First-principles data

Crystal	Space group	System	Theory	Remark	Result
TlSrAl3O6	P-43m	-	r²SCAN	-	elastic shear modulus 29 GPa; Young modulus 71 GPa
Ag2InAlTe4	P2221	(110) surface	r²SCAN	-	surface energy per unit area 0.27 J m⁻²
TcIrMg2O6	R3	double counting: following, bands: r2scan, kelvin: 600	r2SCAN+DMFT at 600 K, paramagnetic, with an assumed rate for phonons	-	electrical resistivity at 600 K from dynamical mean-field theory 351 μΩ·cm; S (DMFT, 600 K) 46 μV/K
Be8BaAs2P4	Immm	-	r2SCAN+rVV10	without scattering by electrons	κ_L along a at 300 K (BTE, r2SCAN) 16.23 W/m·K; b-axis κ_l at T = 300 K obtained by solving the BTE with the r²SCAN functional 12.59 W/m·K; c-axis phonon thermal conductivity κ_ph at T = 300 K (Boltzmann transport equation, r²SCAN meta-GGA) 4.21 W/m·K; directionally averaged lattice thermal conductivity κ_l at 300 K for a monoisotopic composition (Peierls–Boltzmann equation, r2SCAN) 11.05 W/m·K; r2SCAN-BTE phonon thermal conductivity at 300 K, maximised over all directions 16.23 W/m·K
YCa2N2	R-3m	-	r²SCAN	-	elastic shear modulus 21 GPa; Young modulus 56 GPa
PtCo8	P-31m	-	r²SCAN	-	E_form 0.00 eV per atom
Be4AuAg	Pmn21	no spin	r²SCAN	-	density 8.34 g/cm³; atomization energy per atom 3.50 eV per atom; Fermi-level density of states 0.275 per eV per atom
PtMgO3	R-3	temperature: 300	Boltzmann equation in r2SCAN	-	lattice thermal conductivity (κ_xx + κ_yy + κ_zz)/3 at 300 K (r2SCAN, BTE) 21.06 W/m·K; lowest directional κ_L at 300 K (r2SCAN) 13.7 W/m·K; κ_L anisotropy (max/min) at 300 K from the r²SCAN phonon BTE 1.80; average relative linewidth ⟨Γ/ω⟩ at 300 K from the r2SCAN phonon Boltzmann equation 0.84 %; coherence fraction κ_C/(κ_P + κ_C) at 300 K from r2SCAN BTE calculations 0.98 %
Be8BC3	Pm-3m	-	r²SCAN	-	ρ(300 K) for 8 nm × 8 nm wire from r2SCAN 25.0 μΩ·cm
A15 Ta3Sb	-	(221)-oriented surface	GGA-PBEsol	-	electron work function 3.95 eV
BeBaSi	P63/mmc	-	r²SCAN	-	elastic shear modulus 36 GPa; Young modulus 88 GPa
Ni7O10Se	R-3m	-	r2SCAN+U	-	computed E_g 1.03 eV
Ru2LaB2	Fddd	-	revTPSS	-	atomic volume 14.9 Å³/atom
MoVTi2C4	R-3m	-	r²SCAN	-	E_form -0.64 eV per atom
Al2BiYO6	Pmc21	-	at 0 K, r2SCAN	-	largest linear electro-optic coefficient at constant strain 6.48 pm/V; clamped Pockels figure of merit n³r maximised over direction 69.1 pm/V; maximum clamped n³r/ε (ε along the applied field) 1.44 pm/V
V2O4F	Cm	-	r2SCAN+U+rVV10	-	atomic volume 12.3 Å³/atom